First-principles data

Zn2HfO4 (Cc, No. 9); r2SCAN; formation energy per atom: -2.51 eV per atom
InRuO4 (Pbcn, No. 60); r2SCAN; theoretical minimum vertical gap between the valence and conduction bands: 0.54 eV
NaScMoO5 (Pna21), no spin; r2SCAN; formation energy per atom: -2.64 eV per atom
LaCo4Ge6 (I-42m, No. 121); r2SCAN; formation energy per atom: -0.26 eV per atom
LaTm3Se3S3 (I213); r2SCAN (remark: 4f moments left out); magnetization M: 0.00 Bohr magnetons per atom
SrInGaO4 (P2/c, No. 13); r2SCAN; theoretical minimum vertical gap between the valence and conduction bands: 2.96 eV
CuAu2O4 (Fddd, No. 70); r2SCAN; magnetization M: 0.00 Bohr magnetons per atom
CrMnAsF (P2_1/m, No. 11); r2SCAN+rVV10; ρ_calc: 5.94 g cm⁻³; energy above the lowest-energy combination of other phases: 71 meV/atom; cohesive energy: 4.03 eV per atom; electronic DOS g(E_F): 0.30 per eV per atom